| compound | space group | case | functional | remark | result |
|---|---|---|---|---|---|
| β-trisilicon tetranitride | P63/m, #176 | carbon dopant on a nitrogen site complexed with a germanium dopant on a silicon site, q = -1, 3-fold coordinated N site, host N–Si bond lengths 1.73–1.74 Å | r2SCAN meta-GGA | - | Bader charge of Si (one atom 2.2 Å from the defect's centre) 3.05 e; Bader charge of Si (one atom 2.3 Å from the defect's centre) 3.06 e; Bader charge of N (mean over 2 atoms 2.3 Å from the defect's centre) -2.14 e; Bader charge of N (one atom 2.4 Å from the defect's centre) -2.13 e; Bader charge of N (mean over 3 atoms 3.0 Å from the defect's centre) -2.34 e; Bader charge of Si (one atom 3.2 Å from the defect's centre) 3.11 e |
| Ru(0001) with adsorbed Al(CH3)2 | - | - | rev-vdW-DF2 | some starts fell apart, so it may be short-lived | net Bader charge on the adsorbate 0.77 e; work function change on adsorption (one adsorbate per 1.02 nm²) -0.47 eV; highest harmonic wavenumber of the adsorbate 3024 cm-1 |